{"compound": "a-InGaZnO (In:Ga:Zn = 1:4:1)", "system": "O atom (bonded to 3 Ga; 1.70 Å from the defect) at an O vacancy holding two H (charge +2; as one H on metal and a hydroxyl; the missing O was bonded to 3 Ga; nearest metals Ga at 1.5 Å, Zn at 2.9 Å, Ga at 3.0 Å, Ga at 3.0 Å and Ga at 3.0 Å)", "method": "r2SCAN", "remark": "not checked against measurements; a learned potential made the glass; includes a lasting rearrangement of the glass; without the cell's charged background, about 0.2 eV higher per unit of positive charge; with the core hole its sign may differ", "initial-state O 1s core-level binding energy shift relative to the O average in the defect-free film [eV]": 0.44, "O 1s BE shift (initial state only, same atom, defective minus pristine) [eV]": 0.37}